DFT results

Formula	Space group	System	Functional	Remark	Result
the aqueous cleavage of the Al-O bond of Al(OH)F(H2O)-OAl(OH)2(H2O) (a cluster model of Al2O3) by HF	-	3 further explicit waters, etchant at 1 mol/L, a path on which the metal first binds the new group	ωB97M-V/C-PCM//B3LYP-D4	this method missed its lab check; the change with temperature is unreliable; the metal has fewer neighbors than in many solids, so may react far more easily than its film; the metal may hold too few waters; ωB97M-V's barriers on metals are below measured ones; forms with a further bridge, which can be much lower, were left out	log10 k (Eyring, per bond, k in s⁻¹, 80 °C, 1 M etchant) 4.4
amorphous HfO2 with 6.7 OH per nm²	-	reaction [C4H10O3Si]H* + HfCp(NMe2)3 → [C4H10O3Si]Hf(C5H5)(NMe2)2* + HNMe2 (HfCp(NMe2)3 = (cyclopentadienyl)tris(dimethylamido)hafnium) at a full inhibitor layer of butyltrihydroxysilane (bound by Si(nBu)(OH)3 + OH* → SiC4H11O3* + H2O; 4.2 per nm²), less one molecule per cell,, 1.19 nm² cell, gas at 10 Pa	transition-state theory on ωB97M-V//r2SCAN+rVV10	not checked against measurements; an unconfirmed saddle; one patch of a glass that a learned potential made; the reference layer relaxed to a lower form; with estimated vibrations	activation energy of the reaction from the adsorbed state, from the local Arrhenius slope at 250 °C 0.24 eV; log10 of the rate constant from the adsorbed state in s⁻¹ at 250 °C 8.7; base-10 logarithm of the reverse rate coefficient in s⁻¹ at 250 °C 5.7; log10 of the reaction probability at 250 °C -1.1
cubic Cu	Fm$\bar{3}$m	kink in the close-packed A ledge with a square microfacet on the (111) surface plane, vicinal model: unreconstructed (659), interkink distance = 8.8 Å, terrace width = 8.3 Å, Cu site average for coordination 9 within 3.03 Å	GGA-PBEsol	-	outward relaxation perpendicular to the vicinal surface relative to the bulk-terminated position -0.03 angstrom; average relative bond-length change Δd/d$_{bulk}$ -0.7 %; ε$_{d}$ − E$_{F}$ (occupied states only) -2.59 eV
monoclinic GaInO$_{4}$Zn	P2/m	Li-F pair ($\mathrm{Li_{Zn}}$–$\mathrm{F_{O}}$), ordered cation distribution, stable (not metastable) configuration for each charge state	DD-r2SCAN	not checked against measurements	(+2/+1) defect level above the top of the valence band 0.67 eV; pressure dependence of the (+2/+1) level above E$_{V}$, d(E$_{T}$ − E$_{V}$)/dP -28 meV/GPa; pressure dependence of the (+2/+1) level depth below E$_{C}$, d(E$_{C}$ − E$_{T}$)/dP 51 meV/GPa
[VOF$_{2}$(HF)(H$_{2}$O)$_{2}$]+ in aqueous media	-	distorted octahedral structure, 2S + 1 = 1	B3LYP-D4/C-PCM with no outer waters	-	d$_{min}$(V–F) 1.747 angstrom; longest V–F bond distance 1.753 angstrom; bond length from V to HF 2.504 Å; vanadium–oxo bond distance 1.546 angstrom; shortest V–O(water) distance 2.007 angstrom; V–H2O bond length (max) 2.046 angstrom
a 2-atom Ta cluster on graphene	-	lowest form found, unreacted with the surface	rev-vdW-DF2	the same calculation in r2SCAN+rVV10 missed its lab check	per-atom dissociation energy of the supported cluster into isolated adatoms 1.76 eV; energy to remove one atom from the cluster as an isolated adatom 3.51 eV; E/atom above the bulk metal 4.84 eV; per-atom atomization energy of the supported cluster, to free atoms and the bare surface 3.42 eV
dissociation step *Ti(HCl)NCl → *TiNCl + *HCl on the (100) facet of TiN terminated by both N and Ti	-	-	harmonic transition-state theory on optB88-vdW//rev-vdW-DF2	the same calculation in rev-vdW-DF2 missed its lab check on barriers; freeing the products takes more than this barrier; a reactant or product has no intact minimum	log10 of the rate constant of the forward reaction in s⁻¹ at 200 °C 10.8; log10 of the rate constant of the forward reaction in s⁻¹ at 300 °C 11.1; log10 of the rate constant of the forward reaction in s⁻¹ at 400 °C 11.3
HfN	Fm-3m	in shear on (001) along [110], other stresses relaxed	RPBE	not checked against measurements	shear strain (engineering) at peak stress 28 %
(2×1) Si(100) with H on every dimer atom, one each	-	etch step H(g) → H (on the site's own Si), with the surface's Ge-Si parted (the first reaction of H• near the Si-Si dimer bond of (*Ge)2(*SiH)SiH; Ge in place of two of the site's Si neighbours), A = 1.18 nm² per surface cell	r2SCAN+rVV10	-	zero-point energy correction to the reaction energy, from separated reactants to product 0.20 eV
CaMgSi$_{2}$O$_{6}$ glass	-	reaction Si-O + H2O → Si-OH + H-O of one molecule with one Si-O bond, one typical bond, r(Si–O) = 1.62 Å, CN(attacked Si) = 4 O, CN(leaving O) = 1 Si + 2 Ca, θ at O = 94°, 108° relative to the bond	transition-state theory on r2SCAN+rVV10	not checked against measurements; a learned potential made the glass; other bonds change too; the highest of 2 saddles; includes the molecule's move from another atom, where it may react more easily; a higher saddle may lie on the way; no tunnelling or back reaction	log10(A/s⁻¹) at 25 °C (ZPE term included in A) 14.8; log10(A/s⁻¹) at 400 °C (ZPE term included in A) 13.8; log10(A/s⁻¹) at 900 °C (ZPE term included in A) 13.5
orthorhombic (Pca2_1) Hf$_{0.5}$Zr$_{0.5}$O$_{2}$(001) ferroelectric capacitor with Ti-terminated TiN(111) electrodes at zero bias	-	8 cation planes thick, ordered alloy, rock-salt TiN strained to fit the film, abrupt single-domain model, polarization counted from cubic fluorite, with 1 O removed for each outermost cation at its top interface, polarized toward the top interface	spin-polarized r2SCAN+rVV10 on geometries relaxed without spin	the same calculation in HSE06 missed its lab check; a band edge is near the Fermi level in r2SCAN+rVV10, so carriers may spill into the film	electron Schottky barrier height with polarization pointing away from the interface 0.77 eV; electron SBH at the interface on the head side of the polarization vector 0.16 eV; Φ$_{p}$ (P pointing away from the interface) 3.81 eV; φ$_{Bp}$ at the interface where P points from the film into the electrode 4.42 eV
one Li atom on suspended single-layer 1H-WSe$_{2}$ with two vertically aligned Se vacancies, one per face	-	-	r2SCAN+rVV10	not checked against measurements; the path crosses beside the opening	ΔE‡ for passage through the sheet, relative to the landing site 3.52 eV
gaseous Si(NH2)(OMe)	-	name: amido(methoxo)silicon	ωB97X-D3(BJ)	-	vibrational zero-point energy 1.884 eV
amorphous 1:3:2 indium-gallium-zinc oxide	-	O atom (neighbours Ga at 1.79 Å (which has 4 O), Ga at 1.83 Å (3 O), Zn at 2.46 Å (5 O); 3.4 Å from the defect) at an O vacancy (charge +1; the missing O was bonded to 2 Ga and 1 Zn; nearest metals Ga at 1.8 Å, Ga at 1.9 Å, Zn at 2.7 Å, Ga at 3.5 Å and Zn at 3.6 Å)	LAK on r2SCAN geometries	a learned potential made the glass; this form is never the stable one in HSE06	atomic s spin population ρ$_{s}$ in the PAW sphere 0.003 electrons; atomic p spin population (PAW sphere) 0.062 electrons
AlF$_{2}$(H$_{2}$O)–OAl(OH)$_{2}$(H$_{2}$O) + H2O (aqueous Al–O cleavage, Al$_{2}$O$_{3}$ cluster model)	-	3 extra explicit H2O, pure water, hydrolysis reaction	ωB97M-V/C-PCM//B3LYP-D4	this method missed its lab check; the change with temperature is unreliable; the metal has fewer neighbors than in many solids, so may react far more easily than its film; the metal may hold too few waters; ωB97M-V's barriers on metals are below measured ones; forms with a further bridge, which can be much lower, were left out	base-10 logarithm of the per-bond Eyring rate (s⁻¹) in neat water at 80 °C 4.3; base-10 logarithm of the per-bond Eyring rate (s⁻¹) in neat water at 160 °C 5.7
a-Si$_{3}$N$_{4}$ with 4.3 NH$_{2}$/nm² and 4.3 NH/nm²	-	inhibitor layer of octylphosphonic acid (bound by OctPO3H2 + NH2* → PC8H18O3* + NH3), slab cell with a surface area of 1.16 nm²	HSE06-D3(BJ)//r2SCAN+rVV10	r2SCAN+rVV10 missed its lab check on layers' densities and losses; one patch of a glass that a learned potential made; the slab has a lower form	maximum coverage before sites run out or added molecules gain over 1.0 eV less than the first 4.3 molecules per nm²
NaCl-type AsSn	-	geometry optimized at the r²SCAN level	r2SCAN with spin–orbit coupling	-	ballistic conductance per unit area across the (001) plane 0.689 ×10¹⁵ S/m²; ballistic conductance per unit area across the (110) plane 0.791 ×10¹⁵ S/m²; ballistic conductance per unit area across the (111) plane 0.838 ×10¹⁵ S/m²
disordered RuO$_{2}$ on Ru(0001) with an OH density of 3.8 nm⁻² (ruthenium native-oxide model)	-	HfCl4 adsorbed on a full inhibitor layer of acetic acid (bound by AcOH + OH* → C2H3O2* + H2O; 3.8 per nm²), 1.57 nm² supercell, gas pressure 10 Pa	transition-state theory on optB88-vdW//r2SCAN+rVV10	not checked against measurements; its electronic state is in doubt; one patch of a glass that a learned potential made; with estimated vibrations	log10 of the fractional coverage of physisorbed or chemisorbed intact molecules in equilibrium with the gas at 250 °C, not counting reactions 0.0
an O vacancy in amorphous In-Ga-Zn oxide (In:Ga:Zn = 3:1:2)	-	mean over O sites bonded to 2 Ga + 1 Zn	r²SCAN	a learned potential made the glass; not checked against measurements	relative energy with respect to the average oxygen site, charge +2 0.10 eV
bare AlN(10-10)	-	ordered monolayer of the thiol C12H26S (R-SH → RS* + H*, R = dodecyl, H* on a surface anion), 2.59 molecules per nm², 2 per cell	rev-vdW-DF2	not checked against measurements	reaction energy per molecule relative to the uncoated surface and gas-phase molecules (negative = favorable) -3.94 eV; grafting energy per unit area from the vapour onto the ungrafted surface (negative = favourable) -10.2 eV/nm²
F_O defect in a-In-Zn-O (In/Zn = 2/1)	-	site: O, original coordination: 3 In (2.09, 2.09, 2.12 Å), Fermi level: CBM, reference states: ½F$_{2}$ and ½O$_{2}$	HISS	a learned potential made the glass; not checked against measurements; one site in one model	defect formation energy E^f[X^q] for q = +1 -1.43 eV
amorphous 1:3:6 indium-gallium-zinc oxide	-	In atom (bonded to 6 O; 3.50 Å from the defect) at interstitial H (charge -1; as H on metal; nearest metals Ga at 1.7 Å, Zn at 1.8 Å, Ga at 2.2 Å, Ga at 2.6 Å and In at 3.5 Å)	r²SCAN	not checked against measurements; a learned potential made the glass; usually not the lowest form at this charge; without the cell's charged background, about 0.2 eV higher per unit of positive charge; with the core hole its sign may differ	In 1s binding energy shift in the initial-state approximation, relative to the In mean in the pristine film -0.05 eV; initial-state In 1s core-level shift (CLS) from the same atom's binding energy in the pristine structure 0.01 eV
[WO$_{2}$(C$_{4}$H$_{4}$O$_{6}$)(OH)]- in aqueous media	-	octahedral, singlet, ligand bound by 1 alcohol O and 2 carboxyl O, protonated at alcohol O and carboxyl O; ligand, in any protonation state: L-tartrate	ωB97M-V/SMD//B3LYP-D4 with 12 explicit outer waters	-	intrinsic atomic orbital charge summed over the explicit outer waters -0.06 e
SnS-structured monolayer SnSe	-	+1% in-plane biaxial strain, relaxed starting from a polar phase	GGA-PBEsol	not checked against measurements	length of the armchair lattice vector 4.279 angstrom; lattice period along the zigzag axis 4.280 angstrom; distance between the top and bottom atomic planes 2.69 angstrom; metal off-centring along the armchair axis 0.125 angstrom; in-plane dipole moment per unit area (2D polarization) 118 pC/m; cation effective charge over the full polar displacement 5.4 e
β-Ga2O3	C2/m	Zn on Ga's site, tetrahedral Ga site, charge -1, no free-carrier scattering, 1e20 defects/cm³, averaged over directions	HSE06 (partly with r2SCAN force constants) + T-matrix and Boltzmann transport	the same calculation in r2SCAN missed its lab check on dopants that give free carriers; the defect's scattering is probably a little low	lattice thermal conductivity (T = 300 K, boundary mean free path Λ$_{b}$ = 20 nm) 5.39 W/m-K; lattice thermal conductivity (T = 300 K, boundary mean free path Λ$_{b}$ = 100 nm) 8.59 W/m-K; lattice thermal conductivity (T = 300 K, boundary mean free path Λ$_{b}$ = 1000 nm) 12.9 W/m-K
gaseous In(C2H5)3	-	-	r2SCAN+rVV10	-	ΔE$_{dim}$ per dimer, negative when the dimer is bound -0.62 eV
single Cu adatom on one layer of pseudomorphic Pd on W(110)	-	-	transition-state theory on RPBE with r2SCAN+rVV10's prefactor	not checked against measurements; the added element's arrangement is assumed	Γ$_{hop}$ per path in the easiest direction at 25 °C 5.1e+08 s⁻¹; Γ$_{hop}$ per path in the easiest direction at 100 °C 2.6e+09 s⁻¹; Γ$_{hop}$ per path in the easiest direction at 250 °C 1.7e+10 s⁻¹; Γ$_{hop}$ per path in the easiest direction at 400 °C 4.7e+10 s⁻¹
tetragonal P42/nmc phase of HfO$_{2}$ with 12.5% of its cations replaced by Si atoms clustered on adjacent sites	-	unstrained Hf$_{28}$Si$_{4}$O$_{64}$ supercell	r2SCAN+rVV10	not checked against measurements; the tetragonal cell is distorted, and is tetragonal only on average	mean high-frequency relative permittivity 4.56
the transition state of the gas-phase ligand exchange CuI + SiH2Cl2 → CuCl + SiH2ClI	-	singlet path	ωB97X-D3(BJ)	-	magnitude of the imaginary wavenumber 136 1/cm; length of the additional Cu-Si bond between the two reactants 2.34 angstrom; MBO of the extra Cu–Si bond between the two reactants 0.52; Σq_Hirshfeld (atoms of reactant 1) 0.14 e
the reaction IrF6* → IrF5* + F* on Ir(111)	-	-	r2SCAN+rVV10//rev-vdW-DF2	this method puts whole depositions too far uphill	Δ$_{r}$E for separately adsorbed species -0.82 eV
amorphous In-Zn oxide (In:Zn = 1:5)	-	O atom (neighbours In at 2.18 Å (which has 6 O), Zn at 2.18 Å (4 O), Zn at 2.20 Å (5 O), In at 2.31 Å (5 O), In at 2.34 Å (6 O); H at 2.30 Å; 2.3 Å from the defect) at interstitial H (charge 0; as H on metal; nearest metals Zn at 1.7 Å, Zn at 2.2 Å, Zn at 2.6 Å, In at 2.6 Å and Zn at 2.6 Å)	HSE06 on r2SCAN geometries	a learned potential made the glass; this form is never the stable one in HSE06	atomic s spin population ρ$_{s}$ in the PAW sphere 0.007 electrons; atomic p spin population (PAW sphere) 0.119 electrons
SiO$_{2}$ (amorphous, dried, strained and exposed Si, free OH: 1.4/nm²)	-	C atom (in C2H5S; bonded to 2 H, C and S) of reacted EtSH (split into C2H5S (on Si) and H (on O)), adsorbate coverage of 0.69 per nm²	PBEsol ΔSCF on r2SCAN+rVV10 geometries	not checked against measurements; one small patch, and a learned potential made the glass; the surface is metastable, as it has a lower form; other products may be lower	core-level C 1s binding-energy shift (relative to C bonded to 2 H, C and S in gaseous EtSH) -0.72 eV